Calculated properties

| crystal | symmetry | case | functional | remark | Cd 3d core-level shift (CLS) referenced to the ideal bulk crystal [eV] | initial-state contribution to the Cd 3d core-level shift relative to the perfect crystal [eV] | screening contribution to the Cd 3d binding-energy shift with respect to the pristine crystal [eV] |
|---|---|---|---|---|---|---|---|
| zinc blende CdTe | F-43m | Ag atom occupying a Cd lattice site neighboring a Te vacancy, charge +1, atom: Cd with 3 Te at 2.76 to 2.77 Å, 3.5 Å from the defect | r²SCAN ΔSCF | such values missed their lab check, which had only other elements | 0.75 | 0.67 | 0.08 |